Computed values

compound; method; valence band offset Ev(film) − Ev(substrate) [eV]; conduction band offset Ec(film) − Ec(substrate) [eV]
Li2O (111)/CaF2 (111) interface; r2SCAN+rVV10 with HSE06 band edges; 4.43; 1.60
ScTaO4 (110)/InGaAs2 (100) [zincblende (110)] interface; r2SCAN+rVV10 with HSE06 band edges; -3.43; 1.80